When Pt replacing Ti in rutile TiO2 (P42/mnm, tetragonal) (charge +1, spin 1/2, about C1 symmetry, nucleus: Pt with 6 O at 1.90 to 1.99 Å, part of the defect, 1.9 Å from the atom with the most spin) is calculated with r²SCAN on HSE06 geometries (remark: transition-metal guests' couplings missed their lab check; much of the isotropic part may be the PAW potential's error; the orbital term is left out, and may be large; in a test radical the isotropic part was over 25% off the all-electron value), the ¹⁹⁵Pt isotropic hyperfine constant is -415 MHz.